YSc12Al3 intermetallic (space group #123)
functional: DFT (r2SCAN)
slope of ln(magnetic moment) vs. ln(volume): 1.23
bulk modulus under hydrostatic loading: 59.9 GPa

TaCrP4 (tantalum chromium phosphide) (space group #8)
functional: DFT (r2SCAN)
slope of ln(magnetic moment) vs. ln(volume): 4.72
bulk modulus under hydrostatic loading: 131 GPa

WMnB2 (tungsten manganese boride) (space group #38)
functional: DFT (r2SCAN)
slope of ln(magnetic moment) vs. ln(volume): 1.51
bulk modulus under hydrostatic loading: 275 GPa

Ti5RhPd4 intermetallic (space group #123)
functional: DFT (r2SCAN)
slope of ln(magnetic moment) vs. ln(volume): 1.18
bulk modulus under hydrostatic loading: 170 GPa

Fe6Zn2Ga intermetallic (space group #12)
functional: DFT (r2SCAN)
slope of ln(magnetic moment) vs. ln(volume): 0.63
bulk modulus under hydrostatic loading: 144 GPa

Ti3SbTe3 (space group #176)
functional: r²SCAN+rVV10
slope of ln(magnetic moment) vs. ln(volume): 0.48
bulk modulus under hydrostatic loading: 46.1 GPa

Fe5Si (iron silicide) (space group #65)
functional: DFT (r2SCAN)
slope of ln(magnetic moment) vs. ln(volume): 0.93
bulk modulus under hydrostatic loading: 150 GPa

YFeSi (yttrium iron silicide) (space group #129)
functional: DFT (r2SCAN)
slope of ln(magnetic moment) vs. ln(volume): 0.27
bulk modulus under hydrostatic loading: 95.1 GPa